Calculated properties

Within rVV10, ordered InCl0.5I0.5 (Amm2) (+3.6% biaxial strain in the (001) plane) is found to have a longest In bond length in the first coordination shell of 3.744 Å and a perpendicular strain ε⊥ along the (001) normal of -2.248 %.